DFT results

According to DFT (LDA), RuNb5 (Cmmm, no. 65) (under +3% shear between [001] and [100]) has a D(E) averaged from about 0.2 eV below to about 0.2 eV above EF of 0.773 states/eV per atom.
According to DFT-PBEsol, RuSmGe (P4/nmm, no. 129) has a magnetic moment of 2.00 μ_B/atom.
At the DFT-r2SCAN level, AlTiSe3 (Pnma, no. 62) shows a density ρ of 5.087 g/cm^3, an average nearest-neighbor distance of 2.523 Å, a lattice constant a of 6.593 Å, a lattice parameter b of 9.836 Å, a c lattice constant of 6.277 Å and a Se-site bond length averaged over the 4 nearest neighbours of 2.611 Å.
According to SG4, ScICl (P1, no. 1) (+1.5% equibiaxial strain in (001)) (remark: doubtful: the average over energy may be far from the value at the Fermi level itself, and can even change the other way) has a D(E) averaged from about 0.4 eV below to about 0.4 eV above EF of 0.660 states/eV per atom.
At the PBEsol+DMFT level, Ni7Zr (P-6m2, no. 187) (constrained to the TaNi7 lattice) shows a largest lasting magnetic moment of any d shell in the paramagnetic regime of 0.252 μB, a highest instantaneous on-site magnetic moment of the d electrons of 1.046 μB and a quasiparticle mass enhancement of 1.754.
According to SevenNet-l3i5 (machine-learned potential), aluminate sodalite Al6Sr4O12S has a volume of 17.8 A^3/atom.
At the DFT-PBEsol level, ordered CuSnP1.5Sb0.5 (C2, no. 5) shows a volume of 22.5 A^3/atom.
At the WC level, Na3Ba3As2Bi (P-62m, no. 189) (at a pressure of 3 GPa) shows a calculated direct band gap of 0.627 eV.